Computed values

* NbV2Ga [P4/mmm, tetragonal]: DFT-r2SCAN nearest-neighbour bond length d(V–Ga) 2.71 angstrom, nearest-neighbour bond length d(Nb–V) 2.72 angstrom
* C19H17ClO [P21, monoclinic]: r2SCAN+rVV10 nearest-neighbour bond length d(C–H) 1.08 angstrom, nearest-neighbour C–C distance 1.31 angstrom, nearest-neighbour bond length d(C–O) 1.36 angstrom, nearest-neighbour bond length d(C–Cl) 1.74 angstrom
* NaTl2PaTe4 [P2/m, monoclinic]: r2SCAN+rVV10 nearest-neighbour bond length d(Pa–Te) 2.93 angstrom, nearest-neighbour bond length d(Na–Te) 3.15 angstrom, nearest-neighbour bond length d(Tl–Te) 3.33 angstrom
* TiCuSi2 [I4/mmm]: DFT-r2SCAN nearest-neighbour bond length d(Cu–Si) 2.38 angstrom, nearest-neighbour Si–Si distance 2.55 angstrom, nearest-neighbour bond length d(Ti–Si) 2.63 angstrom
* HfZr3Al8 [R3m]: DFT-r2SCAN nearest-neighbour Al–Al distance 2.64 angstrom, nearest-neighbour bond length d(Hf–Al) 3.09 angstrom, nearest-neighbour bond length d(Zr–Al) 3.09 angstrom
* Zn2MnPuO6 [C2/c, monoclinic]: r2SCAN+U nearest-neighbour bond length d(Mn–O) 1.92 angstrom, nearest-neighbour bond length d(Zn–O) 1.92 angstrom, nearest-neighbour bond length d(Pu–O) 2.08 angstrom
* AsSAt [P21/c]: r2SCAN+rVV10 nearest-neighbour bond length d(As–S) 2.27 angstrom, nearest-neighbour bond length d(As–At) 2.76 angstrom
* Zr3ZnAl2 [P4/mmm, tetragonal]: DFT-r2SCAN nearest-neighbour bond length d(Zr–Zn) 2.92 angstrom, nearest-neighbour bond length d(Zr–Al) 2.98 angstrom
* Tl3SbO7 [Cmcm, orthorhombic]: DFT-r2SCAN nearest-neighbour bond length d(Sb–O) 1.95 angstrom, nearest-neighbour bond length d(Tl–O) 2.20 angstrom
* Cs4PuF10 [C2/m, monoclinic]: r2SCAN+U nearest-neighbour F–F distance 2.00 angstrom, nearest-neighbour bond length d(Pu–F) 2.17 angstrom, nearest-neighbour bond length d(Cs–F) 2.91 angstrom
* Li7CoN4 [P42/nmc, tetragonal]: DFT-r2SCAN nearest-neighbour bond length d(Co–N) 1.80 angstrom, nearest-neighbour bond length d(Li–N) 2.02 angstrom
* Ra2FeSbO6 [Fm-3m, cubic]: r2SCAN+U nearest-neighbour bond length d(Sb–O) 2.02 angstrom, nearest-neighbour bond length d(Fe–O) 2.09 angstrom, nearest-neighbour bond length d(Ra–O) 2.91 angstrom
* Li2Mn2CrO6 [P21]: r2SCAN+U nearest-neighbour bond length d(Mn–O) 1.88 angstrom, nearest-neighbour bond length d(Cr–O) 1.97 angstrom, nearest-neighbour bond length d(Li–O) 2.00 angstrom
* CsPrCr2O8 [P-3m1, trigonal]: DFT-r2SCAN nearest-neighbour bond length d(Cr–O) 1.60 angstrom, nearest-neighbour bond length d(Pr–O) 2.37 angstrom, nearest-neighbour bond length d(Cs–O) 3.26 angstrom
* Y3Co7Zn2 [R-3m, rhombohedral]: DFT-r2SCAN nearest-neighbour Co–Co distance 2.49 angstrom, nearest-neighbour bond length d(Co–Zn) 2.52 angstrom, nearest-neighbour bond length d(Y–Co) 2.89 angstrom, nearest-neighbour bond length d(Y–Zn) 2.90 angstrom
* BaPdZn2Ga [P4/mmm, tetragonal]: DFT-r2SCAN nearest-neighbour bond length d(Pd–Ga) 2.41 angstrom, nearest-neighbour bond length d(Pd–Zn) 2.46 angstrom, nearest-neighbour bond length d(Ba–Zn) 3.44 angstrom